Q: What does r²SCAN on HSE06 geometries give for Ti on Zr's site next to a vacancy of O in monoclinic ZrO2 (space group P21/c) (charge 0, spin 1, on the O site with 3 Zr at a mean 2.09 Å, about C1 symmetry, nucleus: Zr with 6 O at 2.04 to 2.16 Å, 4.14 Å from the atom with the most spin) (remark: hardly checked against measurements for such a metal; the isotropic part is numerically unsure by about 3 MHz; the isotropic part lacks core polarization; in a test radical the isotropic part was over 25% off the all-electron value)?
A: The a_iso(⁹¹Zr) is -19.9 MHz.